Relaxed structures from a DFT study of interstitial H near the interface of amorphous HfO2 on monolayer MoS2

They can include metastable forms and reference structures, such as a clean host or a free molecule. Learned potentials proposed many of the starting structures, and made any amorphous part.

A periodic cell (H9Hf46Mo16O96S32, net moment 1 μB), relaxed in r2SCAN+rVV10:
199
Lattice="12.6898 0 0 0 10.9897 0 0 0 19.6023" pbc="T T T"
S 7.591 1.339 1.536
S 6.003 4.077 1.536
S 9.211 4.071 1.546
S 1.27 6.837 1.538
S 7.602 6.841 1.519
S 10.794 6.824 1.515
S 12.385 9.597 1.535
S 1.247 1.327 1.634
S 4.411 1.34 1.568
S 10.792 1.345 1.592
S 2.831 4.071 1.579
S 12.385 4.069 1.564
S 4.408 6.85 1.555
S 2.855 9.602 1.556
S 6.007 9.601 1.566
S 9.197 9.609 1.564
Mo 2.849 0.42 3.144
Mo 6.008 0.431 3.114
Mo 9.171 0.441 3.11
Mo 12.355 0.394 3.145
Mo 4.43 3.171 3.118
Mo 7.602 3.178 3.083
Mo 10.783 3.188 3.128
Mo 2.847 5.915 3.108
Mo 6.017 5.921 3.077
Mo 9.188 5.918 3.069
Mo 12.376 5.919 3.09
Mo 1.269 8.662 3.095
Mo 4.434 8.674 3.112
Mo 7.588 8.662 3.084
Mo 10.806 8.654 3.069
Mo 1.263 3.173 3.158
S 6.032 4.104 4.641
S 9.176 4.11 4.649
S 4.45 6.831 4.647
S 7.607 6.835 4.623
S 10.767 6.828 4.617
S 9.197 9.549 4.601
S 12.375 9.534 4.644
S 1.243 1.318 4.694
S 4.439 1.345 4.686
S 10.746 1.343 4.681
S 7.587 1.361 4.661
S 2.871 4.101 4.69
S 12.363 4.121 4.678
S 1.27 6.832 4.655
S 2.848 9.562 4.676
S 6.028 9.581 4.668
H 8.994 10.132 6.663
H 11.321 7.46 6.893
H 8.998 3.415 7.13
O 2.499 2.082 7.236
O 11.915 10.701 7.283
O 12.053 2.601 7.355
H 6.282 5.443 7.398
O 12.158 7.54 7.372
O 9.156 10.786 7.356
Hf 10.715 1.216 7.509
O 6.69 6.313 7.547
O 1.587 4.785 7.616
O 3.638 6.637 7.634
O 5.326 3.894 7.787
O 4.308 9.82 7.809
O 8.937 2.839 7.914
O 1.908 9.806 7.97
Hf 3.104 0.546 8.307
O 5.173 1.111 8.254
Hf 1.033 2.877 8.338
Hf 3.59 4.742 8.258
O 11.03 5.009 8.345
Hf 12.663 9.316 8.403
O 7.568 8.989 8.471
Hf 6.596 2.611 8.633
Hf 0.109 5.85 8.558
Hf 3.256 8.247 8.621
Hf 5.982 10.227 8.827
O 1.305 7.533 9.07
O 7.499 0.69 9.243
Hf 7.207 7.057 9.238
O 1.049 1.131 9.291
O 10.45 0.744 9.424
O 9.12 6.45 9.411
O 10.715 8.867 9.416
Hf 9.104 10.077 9.39
O 7.48 4.425 9.547
O 2.987 3.219 9.589
Hf 9.613 4.421 9.591
O 5.302 8.108 9.559
O 0.604 4.277 9.914
O 3.694 5.579 10.152
O 3.175 0.205 10.317
O 12.204 6.56 10.446
O 0.452 9.725 10.363
O 5.958 2.559 10.506
O 11.129 3.211 10.573
O 3.068 8.326 10.759
O 8.447 8.553 10.847
O 5.792 10.581 10.769
Hf 10.223 7.372 10.921
O 8.556 2.673 11.01
O 6.505 6.242 11.075
Hf 1.183 0.546 11.177
Hf 0.895 7.955 11.174
Hf 10.3 1.589 11.291
Hf 4.631 6.996 11.272
O 8.871 10.95 11.308
Hf 7.098 1.079 11.405
Hf 2.938 4.03 11.433
O 10.268 5.359 11.372
Hf 6.849 4.186 11.533
Hf 12.206 4.687 11.622
Hf 4.04 10.198 11.844
O 1.501 5.469 11.979
O 1.793 2.33 12.095
O 11.661 8.274 12.119
O 12.049 0.79 12.168
O 4.889 4.255 12.264
O 5.244 8.616 12.493
O 2.08 10.266 12.488
Hf 8.258 9.319 12.748
O 4.543 0.635 13.048
O 6.862 2.457 13.038
O 8.218 4.704 13.009
O 9.298 7.414 12.986
O 1.536 7.913 13.045
O 3.773 6.552 13.097
O 7.142 10.905 13.174
O 9.834 1.742 13.296
O 12.347 3.637 13.399
O 9.965 9.86 13.49
O 2.792 4.064 13.692
O 12.221 6.196 13.73
Hf 1.811 6.107 13.989
Hf 11.061 7.998 14.037
Hf 11.22 0.382 14.076
Hf 1.34 2.63 14.138
O 6.076 5.974 14.138
Hf 8.527 3.043 14.239
Hf 5.025 7.732 14.323
Hf 5.904 0.908 14.439
Hf 4.672 4.507 14.419
Hf 8.105 6.311 14.389
O 7.214 8.332 14.399
Hf 1.617 9.489 14.379
O 12.274 9.645 14.518
O 1.741 0.576 14.649
O 3.552 9.074 14.845
O 4.804 2.537 15.127
Hf 11.644 4.842 15.228
O 10.086 6.243 15.163
O 12.449 1.751 15.342
O 10.219 3.359 15.434
O 0.998 4.636 15.376
O 3.504 5.942 15.428
O 1.25 7.557 15.397
O 7.544 1.808 15.539
O 7.897 4.564 15.486
O 5.724 10.305 15.646
O 10.197 0.5 15.761
O 10.014 8.726 15.865
O 2.248 2.629 16.101
O 5.27 7.782 16.36
O 5.383 4.596 16.508
O 7.917 6.953 16.483
Hf 7.101 8.886 16.564
O 1.63 9.73 16.628
Hf 1.296 0.743 16.693
O 12.025 6.331 16.738
Hf 3.943 9.561 16.825
Hf 11.008 2.099 16.901
Hf 4.233 2.471 17.077
Hf 10.225 7.139 17.14
O 8.118 10.499 17.107
O 3.4 0.536 17.183
O 12.035 3.781 17.281
Hf 1.352 4.072 17.34
Hf 7.273 5.067 17.316
Hf 0.893 7.754 17.284
Hf 3.936 6.088 17.412
Hf 10.306 10.205 17.35
O 12.101 0.393 17.526
Hf 7.687 1.508 17.514
O 1.778 5.964 17.848
O 3.082 7.989 17.778
O 11.707 8.586 17.831
O 5.768 1.598 17.947
O 3.395 4.094 17.974
O 7.912 3.398 18.052
O 5.684 9.421 18.117
O 9.689 1.224 18.162
O 9.228 5.654 18.214
O 1.343 2.175 18.319
O 9.085 8.552 18.284
O 5.774 6.08 18.506
H 5.873 10.217 18.633
H 9.591 4.936 18.746
H 0.975 1.928 19.18
H 5.959 6.723 19.202
H 8.982 8.49 19.242

A periodic cell (H9Hf46Mo16O96S32, charge -1), relaxed in r2SCAN+rVV10:
199
Lattice="12.6898 0 0 0 10.9897 0 0 0 19.6023" pbc="T T T"
H 11.715 3.674 0.813
S 0.167 4.357 1.003
S 10.828 6.901 1.439
S 1.393 6.984 1.448
S 1.338 1.414 1.492
S 7.677 1.446 1.546
S 4.516 1.451 1.532
S 3.009 4.191 1.513
S 6.115 4.184 1.536
S 7.674 6.925 1.508
S 4.518 6.97 1.535
S 2.956 9.712 1.504
S 6.095 9.709 1.546
S 9.273 9.716 1.509
S 12.461 9.705 1.465
S 10.852 1.5 1.594
S 9.312 4.142 1.572
Mo 12.476 5.976 2.922
Mo 1.343 3.291 2.979
Mo 2.936 6.029 3.05
Mo 10.886 8.742 2.997
Mo 1.354 8.773 3.028
Mo 2.921 0.539 3.075
Mo 6.09 0.533 3.104
Mo 9.256 0.515 3.102
Mo 12.435 0.512 3.073
Mo 4.527 3.277 3.097
Mo 7.674 3.277 3.11
Mo 6.096 6.028 3.08
Mo 9.252 5.997 3.062
Mo 4.514 8.784 3.09
Mo 7.678 8.76 3.059
Mo 10.789 3.259 3.261
S 10.896 6.9 4.529
S 1.315 1.467 4.587
S 2.9 4.194 4.61
S 12.472 4.216 4.56
S 1.31 6.912 4.558
S 4.502 6.941 4.632
S 7.69 6.944 4.621
S 9.301 9.612 4.57
S 12.454 9.638 4.573
S 2.905 9.688 4.627
S 4.493 1.445 4.656
S 7.668 1.437 4.668
S 10.832 1.376 4.698
S 6.088 4.209 4.654
S 9.21 4.228 4.71
S 6.109 9.678 4.653
H 9.005 10.092 6.67
H 11.35 7.421 6.844
H 8.982 3.381 7.148
O 2.478 2.017 7.239
O 11.902 10.65 7.291
O 12.045 2.566 7.36
H 6.278 5.407 7.413
O 12.16 7.495 7.365
O 9.141 10.752 7.362
Hf 10.712 1.174 7.521
O 1.58 4.743 7.629
O 6.679 6.28 7.56
O 3.627 6.602 7.636
O 5.311 3.849 7.793
O 4.291 9.771 7.826
O 8.921 2.8 7.928
O 1.891 9.755 7.984
Hf 3.084 0.494 8.323
O 5.154 1.066 8.266
Hf 1.027 2.832 8.346
Hf 3.58 4.71 8.27
O 11.004 4.965 8.36
Hf 12.644 9.265 8.417
O 7.548 8.948 8.484
Hf 0.086 5.801 8.568
Hf 3.238 8.199 8.644
Hf 6.578 2.567 8.654
Hf 5.964 10.185 8.848
O 1.285 7.483 9.081
O 7.482 0.648 9.25
O 1.027 1.093 9.31
Hf 7.185 7.015 9.265
O 10.439 0.701 9.435
O 9.096 6.406 9.43
O 10.694 8.824 9.421
Hf 9.087 10.038 9.402
O 2.97 3.18 9.591
O 7.452 4.387 9.565
Hf 9.588 4.374 9.612
O 5.281 8.064 9.581
O 0.584 4.236 9.921
O 3.679 5.542 10.158
O 3.154 0.161 10.329
O 12.17 6.523 10.448
O 0.432 9.68 10.375
O 5.936 2.514 10.521
O 11.108 3.17 10.586
O 3.043 8.278 10.776
O 5.777 10.546 10.785
Hf 10.196 7.33 10.946
O 8.425 8.515 10.856
O 8.543 2.63 11.008
O 6.483 6.204 11.103
Hf 1.152 0.503 11.201
Hf 0.862 7.906 11.188
Hf 10.295 1.542 11.313
Hf 4.603 6.951 11.305
O 8.859 10.908 11.317
Hf 7.088 1.042 11.428
Hf 2.907 3.989 11.44
O 10.239 5.316 11.389
Hf 6.825 4.14 11.558
Hf 12.182 4.655 11.638
Hf 4.022 10.166 11.863
O 1.486 5.439 11.971
O 1.772 2.29 12.104
O 11.626 8.238 12.138
O 12.03 0.741 12.201
O 4.858 4.231 12.275
O 5.223 8.581 12.499
O 2.064 10.237 12.505
Hf 8.244 9.279 12.767
O 6.846 2.419 13.04
O 8.186 4.663 13.032
O 9.268 7.376 12.997
O 1.502 7.88 13.047
O 4.533 0.605 13.053
O 3.74 6.533 13.134
O 7.127 10.866 13.191
O 9.796 1.68 13.298
O 12.305 3.577 13.381
O 9.941 9.816 13.525
O 2.762 4.026 13.691
O 12.191 6.148 13.673
Hf 1.772 6.067 14.003
Hf 11.167 0.345 14.143
Hf 11.047 7.931 14.072
Hf 1.314 2.59 14.157
O 6.017 5.939 14.181
Hf 8.53 3.006 14.284
Hf 5.008 7.725 14.346
Hf 4.629 4.46 14.439
Hf 8.05 6.274 14.396
O 7.177 8.303 14.401
Hf 1.596 9.448 14.395
Hf 5.89 0.876 14.457
O 12.245 9.58 14.554
O 1.707 0.536 14.678
O 3.549 9.087 14.848
O 4.767 2.492 15.126
O 9.994 6.161 15.143
Hf 11.565 4.775 15.191
O 12.433 1.747 15.347
O 0.933 4.561 15.353
O 1.348 7.532 15.39
O 7.516 1.783 15.542
O 10.183 3.262 15.46
O 7.807 4.517 15.508
O 3.449 5.854 15.461
O 5.699 10.293 15.675
O 10.168 0.524 15.811
O 9.915 8.699 15.882
O 2.242 2.591 16.13
O 11.981 6.541 16.436
O 5.242 7.786 16.37
O 7.846 6.914 16.474
O 5.28 4.497 16.581
Hf 7.08 8.876 16.598
Hf 1.268 0.713 16.726
O 1.633 9.672 16.651
Hf 3.898 9.517 16.856
Hf 11.21 2.077 17.038
Hf 4.221 2.462 17.094
Hf 10.161 7.104 17.123
O 11.815 4.077 17.177
O 8.068 10.52 17.155
O 3.333 0.527 17.3
Hf 1.211 3.984 17.337
Hf 7.196 5.055 17.33
Hf 0.818 7.735 17.259
O 12.06 0.108 17.399
Hf 3.802 6.001 17.441
Hf 10.246 10.177 17.366
Hf 7.734 1.54 17.514
O 1.642 5.938 17.816
O 3.066 7.925 17.806
O 5.787 1.569 17.909
O 11.587 8.466 17.937
O 0.517 2.196 18.017
O 3.247 4.005 18.043
O 7.828 3.423 18.135
O 5.651 9.417 18.145
O 9.737 1.259 18.191
O 9.149 5.651 18.229
O 8.925 8.5 18.248
O 5.668 6.064 18.505
H 5.849 10.261 18.576
H 9.502 4.894 18.713
H 5.832 6.798 19.108
H 8.796 8.342 19.19

A periodic cell (H9Hf46Mo16O96S32, charge -1), relaxed in r2SCAN+rVV10:
199
Lattice="12.6898 0 0 0 10.9897 0 0 0 19.6023" pbc="T T T"
H 11.968 1.848 0.405
S 11.015 1.324 1.296
S 1.36 1.247 1.549
S 6.061 3.979 1.543
S 9.24 3.968 1.514
S 12.462 4.004 1.516
S 1.337 6.75 1.532
S 7.653 6.747 1.524
S 10.843 6.738 1.5
S 12.437 9.484 1.508
S 4.49 1.247 1.57
S 7.678 1.216 1.565
S 2.912 3.991 1.57
S 4.467 6.76 1.575
S 2.926 9.508 1.553
S 6.072 9.497 1.597
S 9.243 9.551 1.591
Mo 12.411 0.345 3.049
Mo 10.863 3.045 3.03
Mo 2.909 0.333 3.133
Mo 6.062 0.336 3.143
Mo 1.327 3.079 3.111
Mo 4.489 3.078 3.127
Mo 7.649 3.059 3.09
Mo 2.902 5.826 3.115
Mo 6.076 5.821 3.091
Mo 9.252 5.815 3.055
Mo 12.431 5.833 3.074
Mo 1.328 8.578 3.084
Mo 4.486 8.578 3.134
Mo 7.654 8.551 3.117
Mo 10.844 8.564 3.065
Mo 9.186 0.324 3.231
S 1.275 1.231 4.648
S 10.823 1.255 4.635
S 9.262 3.984 4.614
S 12.402 4.001 4.622
S 7.677 6.707 4.637
S 10.825 6.726 4.608
S 12.421 9.483 4.606
S 4.475 1.252 4.699
S 7.61 1.279 4.718
S 2.906 4.002 4.685
S 6.092 4.002 4.654
S 1.31 6.748 4.652
S 4.502 6.73 4.665
S 9.255 9.419 4.655
S 2.887 9.48 4.679
S 6.081 9.477 4.697
H 9.004 10.127 6.667
H 11.314 7.47 6.893
H 8.988 3.425 7.127
O 2.476 2.071 7.224
O 11.923 10.706 7.277
O 12.044 2.62 7.374
H 6.276 5.467 7.415
O 12.153 7.548 7.366
O 9.157 10.794 7.351
Hf 10.723 1.219 7.499
O 1.585 4.796 7.611
O 6.667 6.346 7.566
O 3.628 6.663 7.631
O 5.318 3.913 7.788
O 4.303 9.831 7.82
O 8.922 2.857 7.916
O 1.903 9.813 7.979
Hf 3.094 0.553 8.311
O 5.162 1.129 8.26
Hf 1.034 2.887 8.341
Hf 3.587 4.769 8.26
O 11.017 5.026 8.348
Hf 12.657 9.32 8.407
O 7.554 9.008 8.478
Hf 6.588 2.628 8.641
Hf 0.099 5.858 8.558
Hf 3.252 8.259 8.642
Hf 5.974 10.249 8.84
O 1.296 7.541 9.07
O 7.494 0.709 9.237
O 1.045 1.147 9.301
Hf 7.193 7.079 9.263
O 10.45 0.758 9.416
O 9.106 6.465 9.416
O 10.705 8.882 9.411
Hf 9.098 10.095 9.389
O 2.983 3.237 9.576
O 7.462 4.449 9.556
Hf 9.598 4.432 9.596
O 5.287 8.124 9.583
O 0.603 4.297 9.915
O 3.691 5.601 10.147
O 3.17 0.213 10.318
O 12.181 6.58 10.438
O 0.444 9.735 10.365
O 5.949 2.576 10.512
O 11.123 3.231 10.57
O 3.053 8.328 10.777
O 8.437 8.573 10.846
O 5.792 10.61 10.777
Hf 10.207 7.387 10.933
O 8.558 2.692 10.993
O 6.498 6.267 11.1
Hf 1.168 0.553 11.189
Hf 0.873 7.96 11.179
Hf 10.309 1.603 11.293
Hf 4.613 7.001 11.307
O 8.873 10.967 11.304
Hf 7.104 1.104 11.416
Hf 2.919 4.047 11.426
O 10.248 5.373 11.377
Hf 6.838 4.202 11.546
Hf 12.193 4.715 11.626
Hf 4.037 10.222 11.852
O 1.504 5.502 11.96
O 1.789 2.343 12.086
O 11.637 8.298 12.123
O 12.045 0.801 12.182
O 4.872 4.312 12.262
O 5.246 8.642 12.486
O 2.079 10.29 12.495
Hf 8.258 9.339 12.755
O 4.543 0.657 13.05
O 6.859 2.479 13.028
O 8.194 4.725 13.025
O 9.281 7.436 12.986
O 1.51 7.937 13.039
O 3.761 6.603 13.153
O 7.144 10.928 13.18
O 9.81 1.742 13.281
O 12.318 3.631 13.361
O 9.957 9.877 13.508
O 2.781 4.081 13.669
O 12.201 6.206 13.655
Hf 1.791 6.126 13.992
Hf 11.184 0.405 14.118
Hf 1.332 2.644 14.132
Hf 11.061 7.991 14.057
O 6.03 6.008 14.191
Hf 8.541 3.065 14.272
Hf 5.043 7.808 14.341
Hf 5.906 0.934 14.447
Hf 4.641 4.528 14.437
Hf 8.067 6.334 14.391
O 7.201 8.366 14.397
Hf 1.611 9.503 14.386
O 12.261 9.641 14.54
O 1.725 0.59 14.663
O 3.563 9.142 14.842
O 4.794 2.557 15.115
O 10.009 6.224 15.132
Hf 11.576 4.836 15.17
O 12.454 1.803 15.327
O 0.946 4.616 15.319
O 10.2 3.321 15.441
O 1.362 7.585 15.383
O 7.533 1.842 15.534
O 7.827 4.578 15.504
O 3.439 5.876 15.479
O 5.718 10.341 15.656
O 10.191 0.582 15.79
O 9.941 8.759 15.864
O 2.272 2.649 16.096
O 11.996 6.592 16.427
O 5.258 7.848 16.37
O 7.87 6.982 16.473
O 5.3 4.557 16.58
Hf 7.094 8.941 16.604
O 1.646 9.728 16.644
Hf 1.289 0.771 16.708
Hf 3.908 9.568 16.85
Hf 11.229 2.142 17.009
Hf 4.241 2.52 17.082
O 11.844 4.132 17.148
Hf 10.178 7.165 17.116
O 8.09 10.584 17.144
O 3.349 0.583 17.28
Hf 1.237 4.04 17.287
Hf 7.217 5.117 17.327
Hf 0.832 7.783 17.252
Hf 10.268 10.235 17.336
O 12.078 0.18 17.398
Hf 3.818 6.046 17.45
Hf 7.746 1.603 17.508
O 1.638 5.978 17.84
O 3.072 7.969 17.795
O 5.797 1.617 17.896
O 11.609 8.527 17.919
O 0.561 2.264 17.996
O 3.26 4.056 18.037
O 7.824 3.481 18.136
O 5.66 9.502 18.139
O 9.755 1.343 18.162
O 9.186 5.69 18.206
O 8.957 8.567 18.24
O 5.69 6.121 18.501
H 5.846 10.355 18.558
H 9.551 4.939 18.689
H 5.856 6.831 19.132
H 8.871 8.53 19.203

A periodic cell (H9Hf46Mo16O96S32, charge -1), relaxed in r2SCAN+rVV10:
199
Lattice="12.6898 0 0 0 10.9897 0 0 0 19.6023" pbc="T T T"
S 1.226 1.202 1.53
S 4.39 1.211 1.534
S 7.569 1.211 1.523
S 2.802 3.935 1.521
S 9.178 3.946 1.527
S 12.334 3.933 1.493
S 5.972 3.952 1.51
S 1.232 6.695 1.482
S 4.382 6.716 1.526
S 7.57 6.713 1.505
S 10.747 6.703 1.485
S 2.823 9.465 1.518
S 5.98 9.459 1.548
S 9.163 9.482 1.548
S 12.349 9.468 1.502
S 10.753 1.224 1.565
Mo 12.339 5.773 3.037
Mo 2.81 0.293 3.097
Mo 5.98 0.298 3.094
Mo 9.149 0.308 3.101
Mo 12.339 0.285 3.097
Mo 1.219 3.043 3.081
Mo 4.397 3.041 3.096
Mo 7.567 3.05 3.07
Mo 10.752 3.059 3.126
Mo 2.808 5.777 3.06
Mo 5.984 5.79 3.059
Mo 9.157 5.794 3.054
Mo 1.235 8.528 3.06
Mo 4.396 8.538 3.089
Mo 7.565 8.533 3.078
Mo 10.769 8.531 3.051
S 1.218 1.204 4.647
S 7.556 1.229 4.647
S 2.814 3.966 4.643
S 5.99 3.972 4.628
S 9.142 3.984 4.64
S 12.346 3.99 4.641
S 1.227 6.692 4.611
S 4.399 6.692 4.622
S 7.573 6.702 4.615
S 10.751 6.696 4.596
S 2.805 9.437 4.642
S 9.17 9.422 4.604
S 12.349 9.424 4.612
S 4.394 1.21 4.656
S 10.736 1.214 4.66
S 5.987 9.447 4.654
H 9.008 10.122 6.676
H 11.263 7.487 6.97
H 9.018 3.434 7.141
O 2.488 2.09 7.22
O 12.062 2.609 7.335
O 11.931 10.707 7.26
O 9.171 10.798 7.345
H 6.294 5.472 7.433
O 12.14 7.564 7.368
Hf 10.731 1.218 7.521
O 1.602 4.814 7.612
O 6.705 6.346 7.556
O 3.646 6.673 7.639
O 5.336 3.927 7.798
O 4.319 9.857 7.803
O 8.946 2.849 7.915
O 1.916 9.845 7.967
Hf 3.114 0.58 8.317
O 5.185 1.144 8.255
Hf 1.037 2.905 8.335
Hf 3.603 4.778 8.283
O 11.03 5.03 8.336
Hf 12.672 9.338 8.415
O 7.579 9.016 8.47
Hf 0.111 5.873 8.564
Hf 3.262 8.287 8.622
Hf 6.612 2.638 8.652
Hf 5.993 10.255 8.836
O 1.303 7.571 9.048
O 7.515 0.714 9.235
O 1.054 1.173 9.306
Hf 7.223 7.082 9.26
O 10.477 0.754 9.426
O 9.136 6.481 9.419
O 10.726 8.896 9.415
Hf 9.11 10.099 9.402
O 2.984 3.25 9.589
Hf 9.627 4.444 9.609
O 7.493 4.46 9.554
O 5.316 8.149 9.554
O 0.59 4.31 9.895
O 3.727 5.598 10.163
O 3.192 0.241 10.319
O 12.212 6.596 10.444
O 0.468 9.765 10.364
O 5.971 2.586 10.514
O 11.14 3.237 10.581
O 3.071 8.357 10.742
O 8.457 8.583 10.849
O 5.815 10.612 10.773
Hf 10.235 7.401 10.945
O 8.576 2.696 10.989
O 6.511 6.275 11.087
Hf 1.192 0.596 11.203
Hf 0.893 7.993 11.176
Hf 10.33 1.607 11.306
Hf 4.636 7.045 11.278
O 8.889 10.978 11.308
Hf 7.119 1.112 11.425
O 10.28 5.387 11.375
Hf 2.969 4.047 11.458
Hf 6.869 4.211 11.555
Hf 12.225 4.722 11.641
Hf 4.064 10.255 11.861
O 1.53 5.476 11.965
O 1.816 2.369 12.118
O 11.665 8.32 12.125
O 12.065 0.811 12.185
O 4.913 4.266 12.282
O 5.241 8.654 12.496
O 2.106 10.32 12.493
Hf 8.288 9.354 12.765
O 4.593 0.711 13.017
O 6.899 2.495 13.031
O 8.239 4.735 13.016
O 9.317 7.451 12.985
O 1.549 7.955 13.022
O 3.774 6.587 13.079
O 7.166 10.939 13.186
O 9.839 1.755 13.283
O 12.351 3.644 13.381
O 9.987 9.892 13.513
O 12.234 6.217 13.638
O 2.821 4.104 13.706
Hf 1.815 6.134 13.994
Hf 11.213 0.424 14.136
O 6.072 6.009 14.14
Hf 11.1 7.999 14.066
Hf 1.365 2.688 14.197
Hf 8.586 3.087 14.277
Hf 5.018 7.767 14.335
Hf 5.933 0.967 14.448
Hf 4.69 4.532 14.431
Hf 8.098 6.351 14.381
O 7.213 8.379 14.384
Hf 1.644 9.533 14.379
O 12.292 9.657 14.54
O 1.764 0.626 14.676
O 3.601 9.179 14.824
O 4.796 2.565 15.129
O 10.038 6.225 15.123
Hf 11.635 4.847 15.182
O 12.471 1.814 15.34
O 10.234 3.339 15.447
O 0.99 4.651 15.356
O 3.551 6.005 15.409
O 1.405 7.624 15.356
O 7.553 1.872 15.529
O 7.851 4.595 15.495
O 5.741 10.395 15.667
O 10.193 0.607 15.79
O 9.951 8.771 15.857
O 2.267 2.669 16.189
O 12.025 6.658 16.371
O 5.295 7.875 16.355
O 7.89 6.989 16.454
O 5.333 4.588 16.555
Hf 7.124 8.957 16.565
O 1.681 9.752 16.628
Hf 1.303 0.79 16.724
Hf 3.949 9.616 16.838
Hf 11.252 2.155 17.031
Hf 4.248 2.55 17.097
Hf 10.203 7.173 17.098
O 8.104 10.604 17.131
O 11.847 4.164 17.171
Hf 0.863 7.833 17.221
O 3.371 0.604 17.318
Hf 7.237 5.137 17.314
Hf 10.275 10.249 17.331
O 12.087 0.146 17.361
Hf 3.851 6.109 17.41
Hf 7.768 1.621 17.497
Hf 1.229 4.067 17.488
O 1.722 6.072 17.711
O 3.14 8.041 17.813
O 5.824 1.648 17.911
O 11.608 8.518 17.939
O 0.499 2.219 18.013
O 3.335 4.123 18.041
O 7.858 3.502 18.131
O 5.708 9.524 18.127
O 9.77 1.334 18.183
O 9.204 5.717 18.215
O 8.947 8.571 18.21
O 5.725 6.175 18.491
H 5.904 10.397 18.5
H 9.587 4.93 18.621
H 5.901 6.969 19.008
H 8.834 8.469 19.162
H 0.988 4.39 19.44
